Simulation summary

RPBE at r2SCAN's lattice predicts that a defect pair of a Hf-on-Si substitution and a Mg-on-Si substitution in β-Si₃N₄ in P6₃/m, no. 176 (charge -2, C1 but nearly Cs symmetry) has a mean distance from Mg to 4 N neighbours (for the defect's Mg) of 1.931 Å.